DFT results

With PBEsol, we obtain for Sn2Se3S (space group Fmm2) (on the lattice of Pb2Se3S) a mean NN distance of 2.582 Å and a ⟨dNN⟩ (Sn site, 8-fold coordination) of 3.127 Å.